dissociation of adsorbed CH2CHCC into adsorbed CHCHCC and H on the Si/Ti-terminated Ti5Si3(0001) surface
functional: rev-vdW-DF2
remark: this method missed its lab check; the program warned about an electronic state
activation barrier relative to the adsorbed reactant: 1.06 eV

a shorted capacitor of polar (Pca21) Hf0.5Zr0.5O2 (001) between RuAl(110) electrodes, 8 cation planes thick, ordered alloy, CsCl-type RuAl strained to fit the film, abrupt single-domain model, polarization counted from cubic fluorite, with 1/2 O removed and 1/2 N added for each outermost cation at its top interface, polarized toward the top interface, at the interface that the polarization points toward
functional: r2SCAN+rVV10
remark: not checked against measurements
N_contacts/A for Zr(film)–Al(electrode): 6.3 per nm²
d_min(Zr_film–Al_electrode): 2.86 Å
average contact length d_avg from zirconium in the film to aluminum in the electrode: 3.14 Å
N_contacts/A for Hf(film)–Al(electrode): 6.3 per nm²
d_min(Hf_film–Al_electrode): 2.89 Å
average contact length d_avg from hafnium in the film to aluminum in the electrode: 3.06 Å

adsorbed CH3C(O)2CHCO on Ir(100)
functional: rev-vdW-DF2
remark: this method missed its lab check
reaction energy to form it from the gases CH4, H2O and H2: 3.83 eV

H-covered Si(001)-2×1, reaction GeH3SiH3(g) + H* → GeH3* + SiH4(g) (exchange with a surface group; the molecule's Ge atom gives one of its own H atoms to the leaving group, and takes the surface's) at a surface Si atom, 2.36 nm² cell
functional: HSE06-D3(BJ)//r2SCAN+rVV10 with a ωB97M-V cluster correction
remark: not checked against measurements
energy barrier relative to the adsorbed reactants: 1.71 eV
TS energy relative to isolated reactants: 1.21 eV
reverse barrier height measured from the adsorbed product state: 1.80 eV
overall energy barrier including desorption (largest rise from any state to a subsequent one): 1.71 eV